First-principles data

r2SCAN ΔSCF on r2SCAN+rVV10 geometries gives a surface Cu atom (bonded to H and 8 Cu; level with the adsorbate-free surface's top heavy atom; one of 4 alike) beside adsorbed atomic H on pristine copper (100) substrate (coverage = 0.99/nm2) a Cu 2p3/2 core-level binding energy relative to E$_{F}$ (calibrated against one experimental peak) of 932.60 eV, a XPS chemical shift of Cu 2p3/2 from the substrate component of -0.20 eV, a Cu 2p3/2 XPS shift due to initial-state effects, measured from the substrate's own peak of -0.43 eV and a ΔBE_final(Cu 2p3/2) vs. substrate peak of 0.23 eV.

HSE06 ΔSCF on r2SCAN+rVV10 geometries gives a surface Cu atom (bonded to H and O, and to Si of the adsorbate; 0.6 Å below the adsorbate-free surface's top heavy atom) beside reacted SiH4 (split into SiH3 (on Cu and O) and H (on Cu)) on Cu$_{2}$O(111) (clean surface) (coverage = 0.81/nm2) (remark: its lab check passed, but had no case like this; another termination may be more stable; the surface is metastable, as it has a lower form; includes a rearrangement of the slab; its calibration, in a metal, may not carry over; other products may be lower; less sure for a transition metal in a compound) a Cu 2p3/2 BE (vs. E$_{vac}$ of the adsorbate-free surface, one-point calibration to experiment) of 938.21 eV.